{"formula": "HfZr3Sb2As2", "sg": "P3m1, trigonal", "case": "Ge dopant on an As site (next to 6 Zr), site fraction 1/8", "xc": "DFT-LDA", "mean density of states in a window of roughly ±0.4 eV centred on E_F [states/eV per atom]": 0.368}
{"formula": "Ir3RhAl6", "sg": "P3m1, trigonal", "case": "neutral Al-site vacancy (site 5 of 6), 30-atom simulation cell", "xc": "DFT (PBEsol)", "mean density of states in a window of roughly ±0.4 eV centred on E_F [states/eV per atom]": 0.487}
{"formula": "Hf3ZrRh2", "sg": "P4mm, tetragonal", "case": "W dopant on a Zr site, site fraction 1/4", "xc": "HSE06 hybrid DFT", "mean density of states in a window of roughly ±0.4 eV centred on E_F [states/eV per atom]": 0.520}
{"formula": "Mo", "case": "substitutional Zr impurity, site fraction 1/32", "xc": "HISS", "mean density of states in a window of roughly ±0.4 eV centred on E_F [states/eV per atom]": 0.376}
{"formula": "Au3Ag7", "sg": "P-1, triclinic", "case": "In dopant on an Au site (next to 10 Ag and 2 Au), site fraction 1/9", "xc": "DFT (PBEsol)", "mean density of states in a window of roughly ±0.4 eV centred on E_F [states/eV per atom]": 0.260}
{"formula": "Nb3Au2", "sg": "I4/mmm, tetragonal", "case": "Mo dopant on a Nb site (next to 2 Au and 12 Nb), site fraction 1/15", "xc": "rev-vdW-DF2", "mean density of states in a window of roughly ±0.4 eV centred on E_F [states/eV per atom]": 0.642}
{"formula": "L10 VIr", "case": "Mo dopant on an Ir site, site fraction 1/16", "xc": "HSEsol", "mean density of states in a window of roughly ±0.4 eV centred on E_F [states/eV per atom]": 0.527}
{"formula": "Ti4AuSbN2", "sg": "P-6m2, hexagonal", "case": "neutral Sb-site vacancy, 32-atom simulation cell", "xc": "r2SCAN meta-GGA", "mean density of states in a window of roughly ±0.4 eV centred on E_F [states/eV per atom]": 0.633}
{"formula": "Y2NiZn7", "sg": "P-4m2, tetragonal", "case": "neutral Zn-site vacancy (site 4 of 5), 30-atom simulation cell", "xc": "r2SCAN+rVV10", "mean density of states in a window of roughly ±0.4 eV centred on E_F [states/eV per atom]": 0.556}
{"formula": "Ti3Cu", "sg": "P4/mmm, tetragonal", "case": "neutral antisite Cu on the Ti sublattice (next to 4 Cu and 8 Ti), 32-atom simulation cell", "xc": "DFT (PBEsol)", "remark": "doubtful: the average over energy may be far from the value at the Fermi level itself, and can even change the other way", "mean density of states in a window of roughly ±0.4 eV centred on E_F [states/eV per atom]": 1.030}
{"formula": "ZrAuCu4", "sg": "F-43m", "xc": "r2SCAN+SOC", "mean density of states in a window of roughly ±0.4 eV centred on E_F [states/eV per atom]": 0.429}
{"formula": "Mo4Co4GeSi3", "sg": "C2, monoclinic", "case": "As dopant on a Si site (site 1 of 2), site fraction 1/9", "xc": "HSE06 hybrid DFT", "mean density of states in a window of roughly ±0.4 eV centred on E_F [states/eV per atom]": 0.362}